Within PBEsol, RhYPO (space group #129) is found to have a density of states within about 0.2 eV of the Fermi level of 0.476 states/eV per atom, a shear modulus (Hill average) of 52.12 GPa, a Young's modulus (Hill average) of 136.5 GPa, an elastic constant C11 of 231.1 GPa, an elastic constant C12 of 94.29 GPa and an elastic constant C13 of 79.10 GPa.

Within OFR2, Ti2Se (space group P63/mmc) is found to have a density of states within about 0.2 eV of the Fermi level of 0.652 states/eV per atom.